Task: estimate the r2SCAN result for MgPdO3 (R3c, rhombohedral) (at 600 K).
Answer: cubic forces at classical thermal displacements percent of harmonic 19, four phonon percent of heat carrying phonons scattering 5 and tunnelling percent of conductivity 3

Q: What does r2SCAN give for Ni3PdSi4 (P2_1/m, monoclinic)?
A: The resistivity rise at 300 K is 0.38 % per K, the resistivity at 77 K is 1.9 μΩ cm, the resistivity of 8nm wire along best of three axes at 300 K is 19 μΩ cm, the current weighted mean free path at 300 K is 10 nm, the Drude lifetime at 300 K is 14 fs and the electronic thermal conductivity by Wiedemann Franz at 300 K is 52 W/(m K).

Task: estimate the r2SCAN result for Nb2Se (C2/m).
Answer: rms displacement along one axis at 298 K (Nb) 0.066 Å and rms displacement along one axis at 298 K (Se) 0.072 Å

Task: estimate the r2SCAN result for ordered Sn0.75Ge0.25 (P-4m2, tetragonal) (at 600 K) (remark: metallic, and in good metals electrons carry most of the heat; by PBEsol + spin-orbit coupling, their part is 32 W/(m K) at 300 K; the lattice part leaves out scattering by electrons, so may be too high).
Answer: lattice thermal conductivity 8.1 W/(m K), isotopically pure lattice thermal conductivity 8.3 W/(m K), lattice thermal conductivity in 100 nm grains 3.9 W/(m K), lattice thermal diffusivity 6.3 mm²/s, isochoric heat capacity 1.28 MJ/(m³ K) and heat capacity weighted anharmonic linewidth percent of frequency 1.6

Task: estimate the HSE06 with spin–orbit coupling result for positive charge carriers (holes) in AgAlTeSe (I2_12_12_1, orthorhombic).
Answer: Seebeck coefficient at 900 K (doping 1e+18 per cm³) 721 μV/K, Seebeck coefficient at 900 K (doping 1e+19 per cm³) 523 μV/K, Seebeck coefficient at 900 K (doping 1e+20 per cm³) 330 μV/K and Seebeck coefficient at 900 K (doping 1e+21 per cm³) 159 μV/K

Task: estimate the r2SCAN with spin–orbit coupling result for electron transport in ZnInGaO4 (R3m, rhombohedral).
Answer: highest power factor over relaxation time (300 K) 2.0 ×10¹⁰ W/(m K² s), highest power factor over relaxation time (600 K) 5.4 ×10¹⁰ W/(m K² s) and highest power factor over relaxation time (900 K) 9.8 ×10¹⁰ W/(m K² s)

Q: What does r2SCAN give for ZnSnTeO6 (P321, trigonal) (at 600 K)?
A: The frequency below which heat is carried (50%) is 57 cm-1 and the frequency below which heat is carried (90%) is 159 cm-1.

Q: What does r2SCAN with spin–orbit coupling give for positive charge carriers (holes) in SrPdP2O7 (Imma, orthorhombic) (remark: The undoped crystal's own electrons and holes change the coefficient by 10 μV/K or more up to 10¹⁹ per cm³ at 900 K, and the second set's often at heavier doping and lower temperature too. Those values hang on the gap, and on giving electrons and holes the same relaxation time. r2SCAN usually makes a gap too narrow. HSE06 gives these bands a gap of 2.55 eV)?
A: The Seebeck coefficient at 900 K (doping 1e+18 per cm³) is 523 μV/K, the Seebeck coefficient at 900 K (doping 1e+19 per cm³) is 498 μV/K, the Seebeck coefficient at 900 K (doping 1e+20 per cm³) is 315 μV/K and the Seebeck coefficient at 900 K (doping 1e+21 per cm³) is 103 μV/K.